Simulation summary

| formula | symmetry | theory | frequency of the lowest Γ-point optical mode (negative values denote imaginary frequencies) [1/cm] |
|---|---|---|---|
| Li2BaGeSe2S2 | Fmm2 | DFT-HSE06 | 71.77 |